DFT results

At the DD-r2SCAN level, a defect pair of substitutional calcium on the gallium site and substitutional silicon on the gallium site (Ca_Ga–Si_Ga) in wurtzite GaN in P6_3mc (spin magnetic moments of 1 and 0 μB in charge states +1 and 0, respectively) (remark: from an extrapolated curve; such barriers missed their lab check, and real ones can be far lower) shows a classical hole-capture energy barrier from the crossing of the configuration-coordinate curves, initial charge 0 of 0.00 eV and a Marcus-theory energy barrier to hole capture, initial charge 0 of 0.01 eV.
According to PBEsol on r2SCAN geometries, Sb migration by the vacancy mechanism in NbC in Fm-3m (on C's site, paired with a vacancy of C) (remark: the same calculation in r2SCAN missed its lab check; the ideal crystal is unstable in this method) has a diffusion activation energy at constant vacancy concentration of 3.16 eV.